Computed values

(In2O3)0.852(SiO2)0.148 glass by r2SCAN meta-GGA (remark: a learned potential made the glass) -> static dielectric constant 14.5
(In2O3)0.439(ZnO)0.288(SnO2)0.273 glass by r2SCAN+rVV10 (remark: a learned potential made the glass) -> mass density 6.566 g cm⁻³, elastic modulus (E) 103 GPa, mean number of nearest neighbours around a cation 5.40, mean nearest-neighbour bond distance 2.112 Å, E_form -1.73 eV atom⁻¹
amorphous Si88Mg12 oxynitride with 55% N by r2SCAN meta-GGA (remark: a learned potential made the glass) -> static dielectric constant 7.08
amorphous Sb44In18Te38 by r2SCAN+rVV10 (remark: a learned potential made the glass) -> mass density 6.071 g cm⁻³, elastic modulus (E) 28.3 GPa, mean coordination 3.06, mean nearest-neighbour bond distance 2.905 Å, E_form -0.0651 eV atom⁻¹